Computed values

At the RPBE//rev-vdW-DF2 level, PF2* → PF* + F* on the Si-terminated CoSi2(111) surface (remark: not checked against measurements) shows a reaction energy with each species adsorbed separately of -0.66 eV.

According to RPBE//rev-vdW-DF2, the O-transfer step from adsorbed PF2O to the Pt(111) surface, PF2O* → PF2* + O* (remark: not checked against measurements) has a reaction energy with each species adsorbed separately of 0.97 eV.